{"formula": "Pr2Mo4O15", "sg": "P-1, No. 2", "xc": "HSE06 hybrid DFT", "calculated density [g/cm3]": 4.52, "signed distance to the hull of all other phases (positive above) [meV/atom]": 10}